MgCd2S3, slab cut parallel to the (10-10) plane, roughly 10 Å in thickness, a {211} face of the cubic parent, outermost cadmium substituted with zinc / HSE06 / calculated min. direct gap: 2.040 eV
Nb5Mo4Cu (P4/mmm), (101) surface, 9.4 Å film / r2SCAN / E_vac − EF: 3.6 eV
YMoN3 (Ama2, no. 40) / PBEsol (remark: without LO-TO splitting) / maximum zone-center phonon frequency (no LO-TO splitting): 915 cm⁻¹
Mg2MnCl6, freestanding sheet / TASK / max. atomic spin moment ms: 4.635 Bohr magnetons
Zr2MoAu (P4/mmm) / AM05 / DOS near EF (about ±0.4 eV): 0.804 states/eV per atom
ZrSHCl (R3m, no. 160), freestanding sheet, 1-layer / mBEEF / mh* (harmonic average over directions): 0.641 m₀
KInBr3 (P-3) / HSE06 / calculated largest Eg near the Fermi energy: 3.408 eV / calculated energy gap between occupied and unoccupied states: 3.408 eV
TiRhCu (I4mm, no. 107) / BLYP / DOS near EF (about ±0.2 eV): 0.492 states/eV per atom / average electron speed at the Fermi level: 2.948 10⁵ m/s
Zn7S4Se3 (Cm), Al substituting for Zn (site 4 of 7), 1 in 14 / r2SCAN / unit-cell parameter a: 17.08 Å / b-axis length: 3.914 Å / length of lattice vector c: 9.606 Å / average bond length at the dopant site (4 nearest neighbors): 2.379 Å / relative change in mean atomic volume: 1.850 %
2H-NbTe2 (P63/mmc), neutral Te interstitial, 24-atom cell, Te-rich / rVV10 / E_f: 2.1 eV
NiAs-type magnesium telluride, rhenium on the magnesium site, substituted fraction x = 1/18 / r2SCAN+rVV10 / total spin moment per cell: 1 Bohr magnetons / max. atomic spin moment ms: 0.920 Bohr magnetons
(001)-oriented LaPb surface (I4_1/amd, no. 141), 5.5-Å-thick slab / LDA / DOS near EF (about ±0.2 eV): 1.258 states/eV per atom